We ran PBEsol on HfNbCSn (P-6m2, No. 187) (cell parameters taken from VNbCSn) and found that its resistivity from phonons at 300 K (in the basal plane) is 21.76 μΩ cm, its resistivity from phonons at 300 K (along c) is 44.55 μΩ cm, its electron-phonon coupling constant λ is 0.608 and its electrons' mean free path at 300 K is 5.779 nm.
When CuIr2 (P-3m1, No. 164) is calculated with r2SCAN, the resistivity from phonons at 300 K (in the basal plane) is 6.655 μΩ cm, the resistivity from phonons at 300 K (along c) is 5.479 μΩ cm, the electron-phonon coupling constant λ is 0.285 and the electrons' mean free path at 300 K is 10.35 nm.
When CaAu2GaAl (I-4m2, No. 119) (cell parameters taken from CaZn2GaAl) is calculated with PBEsol, the resistivity from phonons at 300 K (in the basal plane) is 14.36 μΩ cm, the resistivity from phonons at 300 K (along c) is 22.03 μΩ cm, the electron-phonon coupling constant λ is 0.651 and the electrons' mean free path at 300 K is 6.617 nm.
When Ta2CO (P3m1, No. 156) (cell parameters taken from Ta2CN) is calculated with PBEsol, the resistivity from phonons at 300 K (in the basal plane) is 54.76 μΩ cm, the resistivity from phonons at 300 K (along c) is 113.8 μΩ cm, the electron-phonon coupling constant λ is 0.398 and the electrons' mean free path at 300 K is 7.712 nm.